formula & space group & system & theory & remark & result \\
\hline
bixbyite In₂O₃ & #206 & N dopant on an O site neighboring a F dopant on an O site, charge +1, spin 1/2, about C1 symmetry, nucleus: In with 1 N at 2.11 Å, 4 O at 2.16 to 2.19 Å and 1 F at 2.28 Å, 2.11 Å from the atom with the most spin & DD-PBE0 on HSE06 geometries & - & quadrupole coupling eQVzz/h of ¹¹⁵In -249 MHz; net spin on the atom (in its Voronoi cell) -0.006 electrons \\
monoclinic InGaZnO₄ & #10 & N dopant on an O site neighboring a Li dopant on a Zn site, Ga and Zn ordered in rows, charge +1, spin 1/2, on the O site with 2 Ga and 2 Zn at a mean 2.03 Å, about C1 symmetry, nucleus: In with 6 O at 2.09 to 2.28 Å, 3.02 Å from the atom with the most spin & HSE06 & this charge is never the stable one & quadrupole coupling eQVzz/h of ¹¹⁵In 127 MHz; field-gradient asymmetry η 0.68; net spin on the atom (in its Voronoi cell) 0.000 electrons; net s spin on the atom (in its PAW sphere) -0.001 electrons; net p spin on the atom (in its PAW sphere) -0.001 electrons; net d spin on the atom (in its PAW sphere) 0.001 electrons \\